We ran DFT-HSE06 on ScIn2GaN4 (P3m1) (at 10 GPa) and found that its computed band-gap energy is 2.09 eV.
We ran DFT-HSE06 on a sheet of GaSbSe2Te and found that its computed band-gap energy is 0.48 eV.
When hexagonal ordered W0.8Mo0.2N (P-6m2) (-1% biaxial strain in the (0001) plane) is calculated with LAK, the computed band-gap energy is 0.00 eV.
We ran DFT-PBE on rhombohedral Nb6TaC7 (R-3m) (+3% uniaxial strain along [11-20]) and found that its computed band-gap energy is 0.00 eV.
As measured, unstrained Pd2As (phase not stated) has a band gap of 0 eV (a metal, no gap). We ran DFT-PBE on Pd2As (Cmc21) (+1.5% biaxial strain in the (001) plane, other dimensions held) and found that its computed band-gap energy is 0.00 eV.
We ran DFT-HSE06 on monoclinic TiSi3O8 (C2) (on the lattice of Si3GeO8) and found that its computed band-gap energy is 6.14 eV.
When orthorhombic ordered AlP0.25As0.75 (Amm2) is calculated with HSE06@PBE, the computed band-gap energy is 1.99 eV.
Measurements on unstrained LiCl (NaCl structure, Fm-3m) find a band gap of 9.4 eV. When wurtzite lithium chloride (+1.5% shear strain between [0001] and [11-20]) is calculated with HSE06@PBE, the computed band-gap energy is 7.29 eV.
When Co7Nb6 mu phase (+3% biaxial strain in the (0001) plane, other dimensions held) is calculated with DFT-PBEsol, the computed band-gap energy is 0.00 eV.
When monoclinic Pt4CoFe3 (C2/m) (+1% uniaxial strain along [001], other dimensions held) is calculated with DFT-PBEsol, the computed band-gap energy is 0.00 eV.
When cubic Y2Mg3P4 (P-43m) (on the lattice of Mg3Y2As4) is calculated with DFT-PBE, the computed band-gap energy is 1.48 eV.
When MgSnO3 (phase not stated) is measured, the optical gap is 3.38 eV (film, direct allowed, spray-deposited from 1:1 Mg:Sn solution, annealed at 500 C, Tauc plot). When rhombohedral magnesium metastannate (R32) (at 5 GPa) is calculated with HSE06@PBE, the computed band-gap energy is 4.28 eV.
We ran DFT-PBEsol on tetragonal SiZr3O8 (P-4m2) and found that its computed band-gap energy is 1.61 eV.
When monoclinic ordered Sn0.25Si0.75O2 (C2/m) (-1% uniaxial strain along [010]) is calculated with HSE06@PBE, the computed band-gap energy is 5.48 eV.
Measurements on TiO2 (TiO2(B)) find a band gap of 3.0 eV (n-type). When trigonal titania (P3221) (on the lattice of GeO2) is calculated with DFT-PBEsol, the computed band-gap energy is 3.49 eV.
In experiments on AlAs (F-43m), the band gap is 2.2 eV (zinc blende, 300 K). When zinc blende aluminium arsenide (F-43m) is calculated with DFT-HSE06, the computed band-gap energy is 2.17 eV.